trigonal CsYS2O8 (P-3) by r²SCAN -> bandgap (r2SCAN, SOC not included) 6.46 eV